DFT results

Formula, Space group, Method, Result
tetragonal Ba2IrRhTa2F2, #115, r2SCAN meta-GGA, N(E) within ~0.2 eV of EF 0.754 states/eV per atom
Mn3FeNi4, P4/mmm, DFT (PBEsol), N(E) within ~0.2 eV of EF 0.795 states/eV per atom; spin polarization ratio near the Fermi energy -45.88 %; max. atomic spin moment ms 3.394 μB; orbital moment m_orb of the most strongly magnetic element 0.011 μB; Hill-averaged shear modulus GH 62.20 GPa; Young's modulus E in the Hill approximation 166.8 GPa
TiNi5, C2/m, vdW-DF-cx, N(E) within ~0.2 eV of EF 1.063 states/eV per atom
rhombohedral La4Te3, #166, HSE06 hybrid DFT, N(E) within ~0.2 eV of EF 0.531 states/eV per atom